* SiSn2GeO8 in Cmm2: r2SCAN meta-GGA mean electron mass 0.26 electron masses
* trigonal CoPd in #156: MEAM (force field) volume 13 Å³ per atom